Al₂Ga₂Se₅S (Cm, #8)
functional: rev-vdW-DF2
hole mass (harmonic mean over directions): 0.971 m_e

AlInS₃ (R32, #155)
functional: PBEsol
hole mass (harmonic mean over directions): 0.647 m_e
shear modulus (Hill average): 36.52 GPa
Young's modulus (Hill average): 96.75 GPa
elastic constant C11: 150.9 GPa
elastic constant C12: 77.41 GPa
elastic constant C13: 57.30 GPa

SnGeSi₂O₈ (P1, #1)
functional: PBEsol
remark: doubtful
hole mass (harmonic mean over directions): 5.714 m_e

paraguanajuatite (Bi₂Se₃)
functional: r2SCAN+D3(BJ)
hole mass (harmonic mean over directions): 0.284 m_e
experiment: hole mass = 0.125 m_e

InScSi₂O₇ (C2, #5)
functional: PBEsol
hole mass (harmonic mean over directions): 2.184 m_e

WSSe (P3m1, #156), free-standing 2D crystal, 1L
functional: r2SCAN+D3(BJ)
remark: doubtful
hole mass (harmonic mean over directions): 0.438 m_e

Mg2ZnCl6 (C2/m)
functional: LDA
hole mass (harmonic mean over directions): 1.256 m_e

AlGa₂YN₄ (Cmm2, #35)
functional: BLYP
hole mass (harmonic mean over directions): 1.520 m_e

InGaO3 (R32)
functional: LDA
remark: doubtful
hole mass (harmonic mean over directions): 2.088 m_e

Sn₃ZrSe₈ (P3̄m1, #164)
functional: r2SCAN+D3(BJ)
hole mass (harmonic mean over directions): 0.354 m_e

InAl4GaN6 (Cm)
functional: PBEsol
remark: doubtful
hole mass (harmonic mean over directions): 0.859 m_e

InSe (R3m, #160), free-standing 2D crystal, 2L
functional: LDA
hole mass (harmonic mean over directions): 1.648 m_e

TiSiO4 (I41md)
functional: LDA
hole mass (harmonic mean over directions): 1.557 m_e

ZnCdMg₂O₄ (P3m1, #156)
functional: PBE
hole mass (harmonic mean over directions): 1.099 m_e

MgCa₃Se₄ (Pm3̄m, #221)
functional: r²SCAN
hole mass (harmonic mean over directions): 0.394 m_e
shear modulus (Hill average): 37.22 GPa
Young's modulus (Hill average): 90.94 GPa
energy of mixing from MgSe and CaSe in the Fm-3m structure: 47.82 meV/atom
Poisson's ratio (Hill average): 0.222
longitudinal speed of sound in a polycrystal: 5.214 km/s

2H-WTe₂, free-standing 2D crystal, 4L
functional: LDA
remark: doubtful
hole mass (harmonic mean over directions): 0.399 m_e

MgCdSi2As4 (I-4)
functional: r²SCAN
hole mass (harmonic mean over directions): 0.248 m_e
highest zone-centre vibration of the computed cell: 390.4 cm⁻¹
energy of mixing from CdSiAs2 and MgSiAs2 in the I-42d structure: -1.741 meV/atom

MoWS₂Se₂ (Cm, #8), free-standing 2D crystal, 2L
functional: optB88-vdW
hole mass (harmonic mean over directions): 1.324 m_e

VCu₃Se₃S (R3m, #160)
functional: PBEsol
hole mass (harmonic mean over directions): 0.530 m_e
energy of mixing from Cu3VSe4 and Cu3VS4 in the P-43m structure: -2.158 meV/atom

CsRbPdCl6 (F-43m)
functional: LDA+SOC
remark: doubtful
hole mass (harmonic mean over directions): 1.678 m_e

SnGe2SiO8 (Pm)
functional: PBEsol
hole mass (harmonic mean over directions): 1.345 m_e

FeTeS (Pmn21)
functional: PBEsol
remark: doubtful: the gap is so narrow that the bands may be inverted
hole mass (harmonic mean over directions): 0.617 m_e

Zn₂HgCdSe₂S₂ (Pm, #6)
functional: PBEsol+D3
hole mass (harmonic mean over directions): 0.145 m_e

HfPtS2Se2 (Pm), sheet, 2 layers
functional: optB88-vdW
remark: doubtful: the gap is so narrow that the bands may be inverted
hole mass (harmonic mean over directions): 0.338 m_e